Computed values

ωB97X-D3(BJ) predicts that the transition state of the gas-phase protolysis Ta(CH3)3Cl2 + HBr → Ta(CH3)3BrCl + HCl (singlet path) has a d(H–Cl) of the forming bond of 1.56 Å and a Mayer's bond order for the nascent hydrogen-chlorine bond of 0.44.
ωB97X-D3(BJ) gives the transition state of the gas-phase protolysis BCl3 + (CH3)3CNH2 → BCl2NHC(CH3)3 + HCl (singlet path) a d(H–Cl) of the forming bond of 1.69 Å and a Mayer's bond order for the nascent hydrogen-chlorine bond of 0.47.